Simulation summary

Calculations on monoclinic NiPt₂CoSi₄ (space group Pm) with DFT-r2SCAN yield a unit cell dimension a of 5.277 Å, a lattice parameter b of 3.457 Å, a c-axis lattice parameter of 5.863 Å, a D_calc of 9.626 g/cm^3, a nearest-neighbor distance averaged over all atoms of 2.319 Å and a lattice parameter β (conventional cell) of 90.50 °. With DFT (LDA), we obtain for cubic NbTi₃C₄ (space group P4̄3m) (under uniaxial strain of -2% in the [110] direction) an electronic density of states near the Fermi level (within about 0.2 eV) of 0.407 states/eV per atom, a strain energy of 2.480 meV atom⁻¹ and a stress along the uniaxial loading direction (positive for tension) of -3.275 GPa. With DFT-PBE, we obtain for trigonal CuGa (space group P3m1) an electronic density of states near the Fermi level (within about 0.2 eV) of 0.332 states/eV per atom, an unscreened plasma energy averaged over polarisation directions of 7.898 eV, an ωp (basal plane) of 8.122 eV, a c-axis Drude plasma frequency of 7.430 eV, a (ρλ)_avg over directions of 8.502 10⁻¹⁶ Ω m² and a basal-plane resistivity scaling figure of merit (ρ0λ) of 7.849 10⁻¹⁶ Ω m². Calculations on TiSnS4 (space group P3m1) (+1% biaxial strain in the (0001) plane) with PBE+D3(BJ) yield a calculated Eg^dir of 0.523 eV. With DFT-r2SCAN, we obtain for cubic zirconium(III) nitride ((001) plane strained biaxially by -1.5%) an electronic density of states near the Fermi level (within about 0.2 eV) of 0.319 states/eV per atom, an average electron speed at the Fermi level of 10.47 10⁵ m/s, a strain energy of 11.00 meV atom⁻¹ and an average in-plane normal stress (+ tensile, − compressive) of -10.16 GPa. With DFT-PBEsol, we obtain for orthorhombic VZrHfN₃ (space group Imm2) ((001) plane strained biaxially by +2%) a magnetization M of 0.22 μB per atom. With DFT-PBE, we obtain for monoclinic ordered PtGe₀.₂₅Si₀.₇₅ (space group Pm) (under uniaxial strain of +0.5% in the [010] direction) an atomic volume of 15.8 Å³/atom. With DFT (LDA), we obtain for trigonal ordered MoSe₁.₅Te₀.₅ (space group P3m1) ((0001) plane strained biaxially by -0.75%) a reciprocal of the direction-averaged inverse hole effective mass of 1.357 m0, a strain energy of 1.715 meV atom⁻¹ and an average in-plane normal stress (+ tensile, − compressive) of -1.667 GPa. Calculations on rhombohedral Ru₃Ta₃Nb₂ (space group R3̄m) (at 12 GPa) with PW91 yield an electronic density of states near the Fermi level (within about 0.2 eV) of 0.973 states/eV per atom. Calculations on monoclinic Co₄NdSrO₇ (space group C2) with PBE+U yield a unit cell dimension a of 8.878 Å, a lattice parameter b of 9.113 Å, a c-axis lattice parameter of 6.241 Å and a lattice parameter β (conventional cell) of 134.5 °. With MACE-MPA-0 (machine-learned potential), we obtain for monoclinic Pt₅CoGeSi₅ (space group Pm) (remark: without LO-TO splitting) a highest optical phonon frequency at Γ of 367 cm-1. With DFT-PBEsol, we obtain for tetragonal PtIrNa₈O₈ (space group P4/m) (under uniaxial strain of +1.2% in the [110] direction) a strain energy of 0.404 meV atom⁻¹ and a stress along the uniaxial loading direction (positive for tension) of 0.936 GPa. With revPBE, we obtain for rhombohedral Pt₃PdCo₃ (space group R3) (with the lattice vectors of Co₃PdNi₃) an electronic density of states near the Fermi level (within about 0.2 eV) of 0.931 states/eV per atom, a spin polarisation of the electronic states near the Fermi level of -41.69 % and a max. atomic spin moment ms of 1.751 μB. With DFT-HSE06, we obtain for hexagonal Pb₂W (space group P6₄22) (with the lattice vectors of WSn₂) a calculated E_gap of 0.00 eV. With DFT-PBE, we obtain for cubic SnTiPb₂O₆ (space group Fm3̄m) (remark: doubtful: the cell is unstable against strain in DFT) a bulk modulus of 159 GPa. With rev-vdW-DF2, we obtain for Nb2SSe2Te (space group P3m1) (P3m1 order with 8% unlike pairs) an electronic density of states near the Fermi level (within about 0.4 eV) of 0.807 states/eV per atom.